Computed values

compound  case  theory  B–O(leaving group) Wiberg bond index  IAO-derived charge of the boron center [e]  IAO partial charge of the leaving oxygen atom [e]  new-bond B–F Wiberg index
intermediate in the aqueous cleavage of the B-O bond of B(OH)2-OSi(OH)3 (a cluster model of borosilicate glass) by F⁻  no further explicit waters, etchant at 1 mol/L, associative path; at this point: adduct  ωB97M-V/SMD//B3LYP-D4  0.74  0.94  -0.94  0.67